formula & symmetry & case & functional & remark & largest spin moment on one atom [μB] \\
\hline
Suzuki-type Na₆MnCl₈ & - & - & HSE & - & 4.487 \\
β-AlH₃ & - & neutral V_H defect, 64-atom host supercell & GGA-PBE & - & 0.078 \\
ordered MoSe₁.₅Te₀.₅ & P3m1 & neutral V_Mo defect (next to 3 Se and 3 Te), 24-atom host supercell & HSE & - & 0.000 \\
MnZnS2 & P3m1 & - & r²SCAN & not the ground state & 4.413 \\